Simulation summary

WPd<sub>2</sub>Cu (Fmmm) was studied in DFT (PBEsol) (remark: doubtful: it relaxed to a cell whose proportions differ from the given one's by over 8%), where its atomic volume equals 13.9 A^3/atom.

Pd<sub>3</sub>P<sub>2</sub>O<sub>8</sub> (P-1) was studied in DFT-LDA, where its calculated minimum direct energy gap equals 0.637 eV.

Within DFT (PBEsol), CV<sub>2</sub> (Pbcn) is found to have a density of states within about 0.4 eV of the Fermi energy of 0.671 states/eV per atom.

Within DFT (r2SCAN), stannite Cu<sub>2</sub>CdGeTe<sub>4</sub> is found to have a calculated VBM–CBM gap of 0.15 eV.